| Compound | Symmetry | Method | Result |
|---|---|---|---|
| Ru2NiCu2Al5 intermetallic | Cm | r²SCAN | lattice parameter a 11.97 Å; lattice parameter b 4.139 Å; unit cell dimension c 6.888 Å; density ρ 6.104 g/cm³; average nearest-neighbor distance 2.451 Å; conventional-cell β 123.6 degrees |
| SrCa2Cu9 intermetallic | R-3m | r²SCAN | N(E) within ~0.4 eV of EF 0.421 states/eV per atom |